Calculated properties

Ga$_{3}$AlAs$_{4}$ in Pmm2, No. 25, neutral aluminum on the gallium site (site 2 of 2), 32-atom cell, chemical potentials of the pure elements by PET-OMat-S (machine-learned potential) -> formation energy -0.29 eV
YbZn$_{2}$As$_{2}$ in P$\bar{3}$m1, No. 164, neutral ytterbium-site vacancy, 30-atom cell, chemical potentials of the pure elements by MACE-MPA-0 (machine-learned potential) -> formation energy 3.73 eV
Cs$_{2}$LiAlCl$_{6}$ in Fm$\bar{3}$m, No. 225, silicon incorporated on the aluminum sublattice, 1 out of 4 by PET-OMat-S (machine-learned potential) -> substitution energy 3.32 eV
MoCoGe$_{4}$ in Pmc2$_{1}$, No. 26 by PET-OMat-S (machine-learned potential) -> formation energy -0.04 eV per atom
CuTi$_{2}$O$_{5}$ in C2/c, No. 15 by r2SCAN+rVV10 -> largest spin moment on one atom 0.660 μB
Cs$_{2}$AgPbCl$_{6}$ in Fm$\bar{3}$m, No. 225 by DFT (LDA) -> density of states within about 0.4 eV of the Fermi level 0.125 states/eV per atom
Zr$_{4}$CN$_{2}$O in Cmmm, No. 65 by SevenNet-0 (machine-learned potential) -> bulk modulus 216 GPa
TiMoGe in Pnma, No. 62 by PET-OMat-S (machine-learned potential) -> volume 16.0 Å³ per atom
TaMo2S3Se3 in Cm, sheet, 1 layer by rVV10 (remark: doubtful) -> work function 5.62 eV
Cd2ZnSeTe2 in Cm, P substituting for Se, 1 in 6 by hybrid DFT (HSE06) (remark: doubtful: it includes the strain energy of another functional's geometry) -> substitution energy 2.38 eV
BaV2O6 in C2/m, (010) surface, 3.7 Å film by hybrid DFT (HSE06) -> calculated band gap 4.31 eV
V$_{2}$Sn$_{3}$S$_{10}$ in C2/m, No. 12, isolated sheet, 2 layers thick by HSE03 (remark: doubtful: the cells may be in different spin or electronic states, so their differences needn't come from the stated change) -> calculated band gap 0.32 eV
Co$_{7}$CuAg$_{2}$ in Amm2, No. 38 by optPBE-vdW -> magnetic moment 1.14 μB per atom
Zr$_{6}$Ti$_{12}$O(11$\bar{2}$0) surface in R$\bar{3}$m, No. 166, thickness t = 9.0 Å by DFT (r2SCAN) -> calculated band gap 0.00 eV
Pt9AuCu2 in P4/mmm, neutral Pt vacancy (site 4 of 4), 48-atom cell, from the pure elements by mBEEF (remark: doubtful: it includes the strain energy of another functional's geometry) -> formation energy 1.30 eV
Sr3PtIn3Sn2 in P31m, neutral Sn vacancy, 27-atom cell by DFT (r2SCAN) -> mean outward shift of the defect site's first shell of neighbours -0.033 Å, largest shift of a host atom 0.116 Å